bare ruthenium(0001), reaction HfCp(NMe2)3 → C11H22HfN3* + H* (by C-H scission; HfCp(NMe2)3 = (cyclopentadienyl)tris(dimethylamido)hafnium) at a full inhibitor layer of butanethiol (bound by BuSH → C4H9S* + ½ H2; 5.7 per nm²), less one molecule per cell,, 1.57 nm² cell
functional: rev-vdW-DF2//r2SCAN+rVV10
remark: not checked against measurements; a product has no bond to the surface, and might desorb
reaction energy to the adsorbed products, relative to the separated reactants: 0.55 eV

Mo(110) at a terrace loading of 5.4 Cl/nm², etch step *MoOCl + *Cl → MoOCl2(g) (the Mo is an adatom, and takes Cl from the terrace), 1.12 nm² cell
functional: RPBE//r2SCAN+rVV10
remark: not checked against measurements; the open-shell product is less sure
reaction energy to the separated products: 2.60 eV
E_des(product): 2.63 eV